Calculated properties

At the LDA level, the (10-11) surface of BaMg3 [P63/mmc] (8.2 Å film) (remark: doubtful) shows a density of states N(E) averaged over approximately E_F ± 0.2 eV of 0.970 states/eV per atom.
At the HSEsol level, the (001) surface plane of BaIrAs2 (barium iridium arsenide) [Cmcm, no. 63] (film thickness 9.0 Å) shows a density of states N(E) averaged over approximately E_F ± 0.2 eV of 0.445 states/eV per atom.
According to r2SCAN, the (001) surface plane of SrMnZrN3 (strontium manganese zirconium nitride) [P21/m, no. 11] (film thickness 14.6 Å) has a density of states N(E) averaged over approximately E_F ± 0.2 eV of 0.274 states/eV per atom, a spin polarisation of the electronic states near the Fermi level of 24.66 % and a largest atomic spin magnetic moment of 2.208 μB.
At the r2SCAN level, Mg4Au5Al intermetallic [P4/mmm, no. 123] shows a density of states N(E) averaged over approximately E_F ± 0.2 eV of 0.234 states/eV per atom.
At the PBEsol level, a (0001) film of Mg2CuAl (about 13 Å thick (on the ordered crystal's own axes), with Ca for the outermost Mg) shows a density of states N(E) averaged over approximately E_F ± 0.2 eV of 0.509 states/eV per atom.
At the r2SCAN+rVV10 level, TiMnSb (titanium manganese antimonide) [P4/nmm, no. 129] shows a density of states N(E) averaged over approximately E_F ± 0.2 eV of 0.459 states/eV per atom.
At the HSE06 level, a (0001) thin film of V4Mo intermetallic (approx. thickness: 9 Å, orientation: {111} (parent cubic basis), substitution: Nb for outermost V) shows a density of states N(E) averaged over approximately E_F ± 0.2 eV of 1.085 states/eV per atom.
At the PBEsol level, the (110) surface plane of RhAl4Ge (rhodium aluminum germanide) [I41/amd, no. 141] (film thickness 8.4 Å) shows a density of states N(E) averaged over approximately E_F ± 0.2 eV of 0.315 states/eV per atom.
According to vdW-DF3-opt2, the (110) surface plane of MgYScAl intermetallic [F-43m, no. 216] (film thickness 10.0 Å) has a density of states N(E) averaged over approximately E_F ± 0.2 eV of 0.996 states/eV per atom.
According to HSE06, the (100) surface of Au2Pd3Sn2 [C2/m] (9.0 Å film) has a density of states N(E) averaged over approximately E_F ± 0.2 eV of 0.352 states/eV per atom.
According to PBEsol, the (11-20) surface plane of Co7Ni2 intermetallic [P-31m, no. 162] (film thickness 8.5 Å) has a density of states N(E) averaged over approximately E_F ± 0.2 eV of 1.145 states/eV per atom, a spin polarisation of the electronic states near the Fermi level of -70.91 % and a largest atomic spin magnetic moment of 1.876 μB.
According to HSE06, the (11-20) surface plane of Mg4PtSi2 (magnesium platinum silicide) [R-3m, no. 166] (film thickness 8.8 Å) has a density of states N(E) averaged over approximately E_F ± 0.2 eV of 0.370 states/eV per atom.